Computed values

Al4SbAs3 [P-43m], Mn on Al's site, in the growth that favours it most; r2SCAN+rVV10 with HSE06 band edges; defect formation energy at the valence band maximum (q = +1) 1.25 eV; defect formation energy at the valence band maximum (q = 0) 1.22 eV
beta-Ga$_2$O$_3$ [C2/m], $\mathrm{W_{Ga}}$, most favourable growth environment for this defect, position 4i, (x, y, z) = (0.34, 0, 0.19); r2SCAN with HSE06 band edges; defect formation energy at the valence band maximum (q = +3) -6.87 eV; defect formation energy at the valence band maximum (q = +2) -4.89 eV; defect formation energy at the valence band maximum (q = 0) 2.26 eV
triclinic Sr$_3$Ga$_4$O$_9$ [P$\bar{1}$], $\mathrm{O_{i}}$, in the growth limit that most favours this defect; r2SCAN with HSE06 band edges (remark: further charges may be stable); defect formation energy at the valence band maximum (q = +2) 0.55 eV; defect formation energy at the valence band maximum (q = +1) 0.53 eV
Ge3N4 [P31c], interstitial Ge, in equilibrium with the phases into which the crystal would decompose; r2SCAN with HSE06 band edges; defect formation energy at the valence band maximum (q = +3) -1.08 eV; defect formation energy at the valence band maximum (q = +1) 1.18 eV